Computed values

crystal, symmetry, functional, result
tetragonal MgPdCu2, P4/mmm, r2SCAN meta-GGA, Mg-site Vzz 0.74 ×10²¹ V/m²; EFG asymmetry parameter η at the Mg site 0.00; magnitude of the Mg quadrupole coupling constant 3.54 MHz; Mg NQR frequency ν_NQR (highest line) 1.06 MHz; Pd-site Vzz -5.68 ×10²¹ V/m²; EFG asymmetry parameter η at the Pd site 0.00
orthorhombic La2RhPtIn4, Amm2, r2SCAN meta-GGA, Bader partial charge averaged over La sites 1.43 e; Bader partial charge averaged over Rh sites -1.20 e; Bader partial charge averaged over Pt sites -1.56 e; Bader partial charge averaged over In sites -0.02 e
orthorhombic ScZnGaSi, Pmmm, r2SCAN meta-GGA, bulk modulus B 91 GPa
hexagonal Mg14MnZn, P-6m2, r2SCAN meta-GGA, volume magnetization μ0M 0.14 T; spin polarization ratio at the Fermi level -13 %
TiP-type HfAs, P63/mmc, r2SCAN meta-GGA, "intraband plasma frequency 3.06 eV; r.m.s. Fermi speed 4.85 ×10⁵ m/s; product of resistivity and mean free path 27.6 ×10⁻¹⁶ Ω m²; min. plasma freq. 2.35 eV; ωp,max 3.37 eV; resistivity × MFP along the best axis 23.8 ×10⁻¹⁶ Ω m²"
monoclinic Li2BaGeTeSe3, Cm, r2SCAN+rVV10, calculated bandgap 1.29 eV
tetragonal RhPd15Cu4, P4/mmm, r2SCAN meta-GGA, Bader partial charge averaged over Rh sites 0.14 e; Bader partial charge averaged over Pd sites -0.09 e; Bader partial charge averaged over Cu sites 0.31 e
orthorhombic Sc2Rh5Sn, Pbam, r2SCAN meta-GGA, shortest Rh–Sn bond length 2.67 Å; shortest Sc–Rh bond length 2.67 Å; shortest Rh–Rh distance 2.73 Å
rhombohedral Rb2CrTe3O12, R-3m, r2SCAN meta-GGA, Rb-site Vzz 0.59 ×10²¹ V/m²; EFG asymmetry parameter η at the Rb site 0.36; magnitude of the Rb quadrupole coupling constant 1.90 MHz; Rb NQR frequency ν_NQR (highest line) 0.971 MHz; Cr-site Vzz -7.16 ×10²¹ V/m²; EFG asymmetry parameter η at the Cr site 0.74
rhombohedral Ba2SrCo2O6, R-3m, r2SCAN+U, largest local spin moment inside an integration sphere 2.70 μ_B
rhombohedral Ti5Pt2C3, R-3m, r2SCAN meta-GGA, 450 nm reflectance 46 %; 550 nm reflectance 49 %; 633 nm reflectance 52 %; 650 nm reflectance 52 %
tetragonal ZrRu5Al4, P4/mmm, r2SCAN meta-GGA, average Bader volume per Zr atom 12.0 Å3; average Bader volume per Ru atom 21.4 Å3; average Bader volume per Al atom 5.5 Å3